1. AgCl6CrRb2 (space group P-3m1): r²SCAN+U+rVV10 mean atomic volume 26.6 Å³/atom